DFT results

Calculations on tetragonal YCo2Zn9 (I41/amd, no. 141) with r²SCAN yield a plasma frequency of 2.73 eV, a rms Fermi velocity of 3.43 ×10⁵ m/s, a resistivity times mean free path of 25.1 ×10⁻¹⁶ Ω m², a lowest plasma frequency of 2.70 eV, a highest plasma frequency of 2.79 eV and a resistivity times mean free path along best axis of 24.8 ×10⁻¹⁶ Ω m².

With r²SCAN, we obtain for orthorhombic CaLaPtZn (Amm2, no. 38) a plasma frequency of 3.09 eV, a rms Fermi velocity of 4.17 ×10⁵ m/s, a resistivity times mean free path of 23.7 ×10⁻¹⁶ Ω m², a lowest plasma frequency of 2.94 eV, a highest plasma frequency of 3.25 eV and a resistivity times mean free path along best axis of 21.4 ×10⁻¹⁶ Ω m².